{"formula": "C10H8CdN2O2S2", "sg": "P21/c", "xc": "r2SCAN+rVV10 shifted to the HSE06 gap", "long-wavelength refractive index": 1.97, "clamped-ion dielectric permittivity ε(∞)": 3.88, "n at 589 nm": 2.06, "birefringence Δn at long wavelengths": 0.365, "birefringence at 589 nm": 0.438, "Vd": 13}
{"formula": "Ba3Al2Sn4", "sg": "C2/m", "xc": "r²SCAN", "density of states at the Fermi level [per eV per atom]": 0.062}
{"formula": "Tl2USnSe4", "sg": "P2/m", "xc": "r2SCAN+rVV10 shifted to the HSE06 gap", "calculated onset–gap separation (E_onset − E_gap) [eV]": 0.59, "direct absorption edge (α = 10 μm⁻¹) [eV]": 2.25, "α_dir(589 nm) [per μm]": 5.2, "ideal PCE at 0.5 μm absorber thickness (direct transitions only) [%]": 17.8}
{"formula": "Sc3Al2B2", "sg": "Cmmm", "xc": "r²SCAN", "magnitude of the B quadrupole coupling constant [MHz]": 0.574, "highest ν_NQR(B) [MHz]": 0.289}
{"formula": "CsBaCrH6", "sg": "P3m1", "xc": "r²SCAN", "Cr–H nearest-neighbor distance [Å]": 1.74, "Ba–H nearest-neighbor distance [Å]": 2.66, "Cs–H nearest-neighbor distance [Å]": 2.96}
{"formula": "Ca3Cu6Al2", "sg": "Im-3m", "xc": "r²SCAN", "interstitial electron count per f.u.": 0.15}
{"formula": "Bi5Zr2O12", "sg": "C2/m", "xc": "r²SCAN", "density ρ [g/cm3]": 8.06}
{"formula": "molybdenum trioxide", "sg": "P6_3", "measured": "MoO3 (Pnma): density 4.696 g/cm³ (299 K)", "xc": "r²SCAN", "shear modulus μ [GPa]": 52.5, "Young's modulus [GPa]": 129, "Poisson's ratio (μ)": 0.23, "density ρ [g/cm3]": 4.89, "bulk modulus (K) [GPa]": 77.7, "universal anisotropy": 0.21}